Computed values

formula, space group, system, theory, lowest optical phonon at the zone centre (negative if imaginary) [cm⁻¹]
tetragonal La2Rh4NiPdB2, I4/mmm, -1.5% strain applied along the [001] axis, DFT-PBEsol, 47.09